Simulation summary

| compound | case | functional | remark | O K-edge absorption cross section at the 1st of 3 peaks [Mb] | O K-edge absorption cross section at the 2nd of 3 peaks [Mb] | peak absorption cross section σ_peak at the oxygen K edge (3rd peak out of 3) [Mb] |
|---|---|---|---|---|---|---|
| a-InGaZnO4 (cooling rate 3 K/ps) | O atom (neighbours Ga at 1.80 Å (which has 4 O), Zn at 1.99 Å (4 O), In at 2.16 Å (6 O)), quenched sample no. 2, free of defects, convolved with a 1 eV broadening function, energies calibrated on the observed peak of ZnO | r2SCAN with half a core hole | not checked against measurements; a learned potential made the glass | 1.08 | 0.99 | 0.46 |